Calculated properties

formula & case & theory & remark & result \\
\hline
reaction Ir(MeCp)(chd)* + O* → Ir(chd)* + cyclo[C(CH3)(O)CHCHCHCH]* on Ir(211) & chd: 1,3-cyclohexadiene & harmonic transition-state theory on optB88-vdW//rev-vdW-DF2 & the same calculation in rev-vdW-DF2 missed its lab check on barriers; an adsorbate's ring lies on the surface, and has nearly left its metal; the saddle is only one stage's, and another may be higher; a much lower path may exist; DFT didn't follow the whole path & common logarithm of the rate constant of the forward reaction in s⁻¹ per site, at 200 °C and unit coverages -25.7; common logarithm of the rate constant of the forward reaction in s⁻¹ per site, at 300 °C and unit coverages -18.8; common logarithm of the rate constant of the forward reaction in s⁻¹ per site, at 400 °C and unit coverages -14.0 \\
reaction Mo(PhEt)2* → Mo(cyclo[C(CHCH3)CHCHCHCHCH])(PhEt)* + H* on Mo(110) precovered with 4.6 H per nm² & 1.75 nm² cell, PhEt: ethylbenzene & harmonic transition-state theory on optB88-vdW//rev-vdW-DF2 & the same calculation in rev-vdW-DF2 missed its lab check on clean surfaces' barriers; may be too fast, as any rise to the separated fragments isn't counted & lg(k_fwd/s⁻¹) at 200 °C 9.7; lg(k_fwd/s⁻¹) at 300 °C 10.4; lg(k_fwd/s⁻¹) at 400 °C 10.8 \\
HCOOH(ads) → HCO(ads) + OH(ads) on F-covered Rh(111), initial F coverage 9.9 atoms nm⁻² & supercell area of 1.01 nm² & harmonic transition-state theory on optB88-vdW//rev-vdW-DF2 & the same calculation in rev-vdW-DF2 missed its lab check on clean surfaces' barriers; the layer rearranges into a higher form than its reference, and a lower one may exist & lg(k_fwd/s⁻¹) at 200 °C -7.3; lg(k_fwd/s⁻¹) at 300 °C -3.7; lg(k_fwd/s⁻¹) at 400 °C -1.2; log10 of the reverse rate coefficient in s⁻¹ per surface site at 300 °C, for unit coverages of the reacting species 6.3; log10 of the reactive uptake coefficient at 300 °C, excluding site blocking by the layer -8.2 \\
bond scission in CH3OH* to give CH3* and OH* on Ru(10-15) with a pre-existing CO adlayer of density 8.9 nm⁻² & supercell area of 1.35 nm² & harmonic transition-state theory on rev-vdW-DF2 & this method missed its lab check on clean surfaces' barriers; the layer rearranges into a higher form than its reference, and a lower one may exist; the search may have missed a lower arrangement of the layer & lg(k_fwd/s⁻¹) at 200 °C -2.5; lg(k_fwd/s⁻¹) at 300 °C 0.3; lg(k_fwd/s⁻¹) at 400 °C 2.3; log10 of the reverse rate coefficient in s⁻¹ per surface site at 300 °C, for unit coverages of the reacting species -5.3; log10 of the reactive uptake coefficient at 300 °C, excluding site blocking by the layer -9.3 \\